Calculated properties

| formula | space group | functional | result |
|---|---|---|---|
| monoclinic Mg8PtGe2 | C2/m, no. 12 | DFT-r2SCAN | principal EFG component Vzz at the Pt site 10.8 ×10²¹ V/m²; quadrupole asymmetry parameter for platinum 1; quadrupole asymmetry parameter for germanium 0.17 |
| tetragonal Ca2CoAuN | P4/mmm, no. 123 | DFT-r2SCAN | principal EFG component Vzz at the Co site 1.24 ×10²¹ V/m² |
| tetragonal Y2PdAu3Ge4 | P-4m2, no. 115 | DFT-r2SCAN | principal EFG component Vzz at the Pd site -0.90 ×10²¹ V/m²; Pd quadrupolar coupling constant CQ (absolute value) 14.3 MHz; highest nuclear quadrupole resonance frequency of palladium 4.29 MHz |
| tetragonal Ba2Ir3PtSb4 | P-4m2, no. 115 | DFT-r2SCAN | principal EFG component Vzz at the Pt site 8.18 ×10²¹ V/m²; quadrupole asymmetry parameter for platinum 0.00 |
| Y2ScMg | Cmmm | DFT-r2SCAN | principal EFG component Vzz at the Mg site -0.29 ×10²¹ V/m²; quadrupole asymmetry parameter for magnesium 0.86; Mg quadrupolar coupling constant CQ (absolute value) 1.41 MHz; highest nuclear quadrupole resonance frequency of magnesium 0.380 MHz |
| orthorhombic FeCr2IrO8 | Cmmm, no. 65 | r²SCAN+U | principal EFG component Vzz at the Ir site -18.8 ×10²¹ V/m²; quadrupole asymmetry parameter for iridium 0.75; Ir quadrupolar coupling constant CQ (absolute value) 370 MHz; highest nuclear quadrupole resonance frequency of iridium 202 MHz |
| ZrFePt2 | I4/mmm | DFT-r2SCAN | principal EFG component Vzz at the Pt site 3.27 ×10²¹ V/m²; quadrupole asymmetry parameter for platinum 0.00 |
| AuZnIn2 | Amm2 | DFT-r2SCAN | principal EFG component Vzz at the Au site 13.7 ×10²¹ V/m²; quadrupole asymmetry parameter for gold 0.25; Au quadrupolar coupling constant CQ (absolute value) 181 MHz; highest nuclear quadrupole resonance frequency of gold 91.2 MHz |
| CaYMg | P4/nmm | DFT-r2SCAN | principal EFG component Vzz at the Mg site 0.00 ×10²¹ V/m² |
| tetragonal La3Y4Ag | P4/mmm, no. 123 | DFT-r2SCAN | principal EFG component Vzz at the Ag site -0.57 ×10²¹ V/m² |
| monoclinic Cu2HgI3Br | Cm, no. 8 | r²SCAN+rVV10 | principal EFG component Vzz at the Hg site 11.1 ×10²¹ V/m²; quadrupole asymmetry parameter for mercury 0.49 |
| orthorhombic PtIn3 | Cmcm, no. 63 | DFT-r2SCAN | principal EFG component Vzz at the Pt site -7.92 ×10²¹ V/m²; quadrupole asymmetry parameter for platinum 0.76 |
| orthorhombic ScPtGaAl | Cmc21, no. 36 | DFT-r2SCAN | principal EFG component Vzz at the Pt site 12.9 ×10²¹ V/m²; quadrupole asymmetry parameter for platinum 0.21 |
| trigonal La2Co3 | P-3m1, no. 164 | r²SCAN+rVV10 | principal EFG component Vzz at the La site 0.97 ×10²¹ V/m²; quadrupole asymmetry parameter for lanthanum 0.00; La quadrupolar coupling constant CQ (absolute value) 4.81 MHz; highest nuclear quadrupole resonance frequency of lanthanum 1.03 MHz |
| Rb2Hg2TeO6 | C2/m | DFT-r2SCAN | principal EFG component Vzz at the Hg site 31.8 ×10²¹ V/m²; quadrupole asymmetry parameter for mercury 0.40 |
| tetragonal BaAuGa2Ge | I4mm, no. 107 | DFT-r2SCAN | principal EFG component Vzz at the Au site -5.48 ×10²¹ V/m²; quadrupole asymmetry parameter for gold 0.00 |